First-principles data

CuNbO3 (space group P21/c); r2SCAN; distance to the next valence band 0.00 eV
SrY<sub>2</sub>PtO<sub>6</sub> (space group P2<sub>1</sub>/c); r2SCAN; distance to the next valence band 0.00 eV
K2AtCl (space group R-3m); r2SCAN+rVV10; distance to the next valence band 0.00 eV
Na<sub>2</sub>Ag<sub>2</sub>HgCl<sub>6</sub> (space group C2/m); r2SCAN+rVV10; distance to the next valence band 0.00 eV
Ca2TiO(PO4)2 (space group Cc); r2SCAN; distance to the next valence band 0.00 eV
CsNa<sub>2</sub>InBr<sub>6</sub> (space group R3); r2SCAN+rVV10; distance to the next valence band 0.00 eV
C<sub>8</sub>H<sub>13</sub>N<sub>2</sub>O<sub>5</sub>P (space group Pc); r2SCAN+rVV10; distance to the next valence band 0.00 eV
Sr<sub>3</sub>Al<sub>2</sub>ZrO<sub>8</sub> (space group P-3m1); r2SCAN; distance to the next valence band 0.00 eV
C<sub>18</sub>H<sub>42</sub>N<sub>4</sub>O<sub>4</sub> (space group P-1); r2SCAN+rVV10; distance to the next valence band 0.05 eV
RbAl(SeO<sub>4</sub>)<sub>2</sub> (space group P-3); r2SCAN; distance to the next valence band 0.00 eV
Ca3C3Se (space group Cmmm); r2SCAN; distance to the next valence band 0.37 eV
BeCdSn<sub>2</sub>P<sub>4</sub> (space group I-4); r2SCAN; distance to the next valence band 0.00 eV
RbBaPO<sub>4</sub> (space group Pnma); r2SCAN; distance to the next valence band 0.00 eV
C<sub>10</sub>H<sub>15</sub>ClN<sub>4</sub>OSZn (space group P-1); r2SCAN+rVV10; distance to the next valence band 0.16 eV
HfNb<sub>6</sub>Cl<sub>18</sub> (space group R-3); r2SCAN+rVV10; distance to the next valence band 1.11 eV
Rb<sub>2</sub>AgBiF<sub>6</sub> (space group P2<sub>1</sub>/c); r2SCAN; distance to the next valence band 0.00 eV